compound & space group & case & method & remark & result \\
\hline
Zn$_2$SnSe$_4$ & I$\bar{4}$ & zinc on the tin site & r2SCAN+rVV10 with HSE06 band edges & further charges may be stable & (−2/−1) CTL above the VBM 0.93 eV; (−2/−1) CTL below the CBM 0.84 eV \\
CuMgInTe$_3$ & Cm & hydrogen at an interstitial site, in the growth environment that most promotes this defect & r2SCAN+rVV10 with HSE06 band edges & - & ΔE$_f$(q = +1) with the Fermi energy at the VBM 1.10 eV; ΔE$_f$(q = 0) with the Fermi energy at the VBM 1.94 eV; ΔE$_f$(q = -1) with the Fermi energy at the VBM 2.38 eV \\
Ca$_5$Al$_2$Sb$_6$ & Pbam & germanium substituting for antimony, 4h position, fractional coordinates 0.02, 0.4, 0.5, optimal growth conditions for forming this defect & r2SCAN+rVV10 with HSE06 band edges & further charges may be stable & formation energy ΔE$_f$ with the Fermi level at the center of the bandgap 0.35 eV \\
BaNiSi$_2$ & Pmmn & (010) surface plane, Si termination above BaNi & r2SCAN meta-GGA & - & Δz of surface Si (positive away from the slab center) -0.24 angstrom \\
In$_4$Sn$_3$O$_{12}$ & P1 & indium on the tin site, 1a (0.26, 0.08, 0.54), allowed μ$_i$ giving the lowest defect ΔH$_f$ & r2SCAN with HSE06 band edges & - & ΔE$_f$(q = +1) with the Fermi energy at the VBM 1.10 eV; ΔE$_f$(q = 0) with the Fermi energy at the VBM 1.62 eV; ΔE$_f$(q = -1) with the Fermi energy at the VBM 2.55 eV \\
In$_2$Si$_{0.2}$Ge$_{1.8}$O$_7$ & C2/m & substitutionally disordered alloy & r2SCAN meta-GGA & - & average Si–O nearest-neighbor distance 1.63 angstrom; average Ge–O nearest-neighbor distance 1.75 angstrom \\
Mg2HgCdS4 & I-42m & In on Cd's site & r2SCAN with HSE06 band edges & - & (0/+1) CTL above the VBM 2.55 eV; (0/+1) CTL below the CBM 0.04 eV \\
diarsenic triselenide & P$\bar{1}$ & vacant arsenic site, site multiplicity 2, Wyckoff letter i, coordinates 0.06, 0.13, 0.16 & r2SCAN+rVV10 with HSE06 band edges & further charges may be stable; From another starting structure this defect rearranged the whole cell, so a lower form exists, its energies are upper limits, and its levels may be wrong & no-phonon line energy for electron trapping by the defect in charge state 0 1.31 eV; structural relaxation energy after a defect of charge 0 captures an electron 0.43 eV; mean phonon energy E$_{ph}$ for capture of an electron by the 0 charge state 12 meV; Huang–Rhys factor (lower bound) for electron capture in the 0 charge state 34.9; classical barrier for nonradiative electron capture in the 0 charge state 0.44 eV; peak photon energy emitted if electron capture by the 0 charge state is radiative 0.87 eV \\
Na$_5$MnO$_4$ & Pmn2$_1$ & (100) surface plane, NaMnO$_2$ termination above Na, from the bulk band edges & HSE06 hybrid DFT & - & ionization potential 4.5 eV \\
TlCrO3 & Pnma & (100) surface, ending in 2 O over TlO, from the bulk band edges & HSE06 hybrid DFT & - & conduction band minimum below the vacuum level 5.2 eV \\
BaLaBS$_4$ & P2$_1$/m & (10$\bar{1}$) surface plane, B termination above S, from the bulk band edges & HSE06 hybrid DFT & - & conduction band minimum below the vacuum level 2.4 eV \\
Cu$_2$HgSiTeS$_3$ & Cm & fluorine substituting for tellurium & r2SCAN with HSE06 band edges & - & (−1/+1) CTL above the VBM 0.78 eV; (−1/+1) CTL below the CBM 0.43 eV \\
BaY$_2$Te$_4$ & Pnma & hydrogen at an interstitial site & r2SCAN+rVV10 with HSE06 band edges & - & (−1/+1) CTL above the VBM 0.70 eV; (−1/+1) CTL below the CBM 0.71 eV \\
Li3Pd & Fm-3m & (111) surface, ending in half a plane of Li over Li and Pd & r2SCAN meta-GGA & - & average surface stress (f$_{xx}$ + f$_{yy}$)/2 (positive in tension) 0.9 N/m \\
zinc-blende ZnSe & - & Cu$_{\mathrm{i}}$ diffusion, +1 charge state & HSE06 hybrid DFT & this method missed its lab check & three-dimensional diffusion barrier 0.30 eV \\
NbCrP & Pnma & chromium–niobium anti-site defect pair, charge: 0 & r2SCAN meta-GGA & - & formation energy of a pair of neighbouring anti-site defects 1.75 eV \\